First-principles data

formula	space group	system	method	remark	result
(101) BaRh$_2$B$_2$ surface	No. 139	thickness t = 11.0 Å	HSE06	doubtful: it includes the strain energy of another functional's geometry	surface energy 1.50 J/m2
(11$\bar{2}$0) Ti$_2$V$_2$CN$_3$ surface	No. 166	thickness t = 4.4 Å	r2SCAN	-	surface energy 2.94 J/m2
Sc2Ir6B	Fm-3m	-	PBEsol	-	Poisson's ratio (Hill average) 0.273; longitudinal speed of sound in a polycrystal 5.341 km/s; transverse speed of sound in a polycrystal 2.985 km/s; elastic Debye temperature 409.8 K
(100) LaNiRhSn$_2$ surface	No. 129	thickness t = 6.6 Å	r2SCAN	-	work function 3.86 eV
ScPdGa	P-6m2	(11-20) surface, 6.5 Å film	PBEsol	-	density of states within about 0.2 eV of the Fermi level 0.846 states/eV per atom
TaSi$_2$	No. 151	Ru$_{\mathrm{Ta}}$ center, site fraction 1/9	PBEsol	-	density of states within about 0.4 eV of the Fermi level 0.284 states/eV per atom
(11$\bar{2}$0) LaPt$_4$CuGa$_2$ surface	No. 166	thickness t = 8.5 Å	rev-vdW-DF2	-	density of states within about 0.2 eV of the Fermi level 0.535 states/eV per atom
ZrNbRuC	No. 187	Ta$_{\mathrm{Nb}}$ center, site fraction 1/8	optB88-vdW	-	density of states within about 0.4 eV of the Fermi level 0.630 states/eV per atom
ordered Cs$_{0.5}$Na$_{2.5}$Bi	No. 156	-	SevenNet-l3i5 (machine-learned potential)	doubtful: it relaxed to a cell whose proportions differ from the given one's by over 8%	elastic constant C11 24.40 GPa; elastic constant C12 9.83 GPa; elastic constant C13 8.11 GPa; elastic constant C33 34.16 GPa; elastic constant C44 -0.12 GPa
ordered V$_3$W$_{0.5}$Mo$_{0.5}$	No. 123	Va$_{\mathrm{V}}^{0}$ center (site 3 of 3), 32-atom simulation cell, with respect to the elemental phases	TM	doubtful: it includes the strain energy of another functional's geometry	defect formation energy 3.13 eV
Ir$_4$CuAlGa$_2$	No. 38	-	HSE06	-	volume 13.4 Å³/atom
Mg$_3$Hf$_2$TiN$_6$	No. 12	-	MACE-MPA-0 (machine-learned potential)	-	shear modulus (Hill average) 125.7 GPa; Young's modulus (Hill average) 306.1 GPa; Poisson's ratio (Hill average) 0.218; longitudinal speed of sound in a polycrystal 6.973 km/s; transverse speed of sound in a polycrystal 4.186 km/s; elastic Debye temperature 622.9 K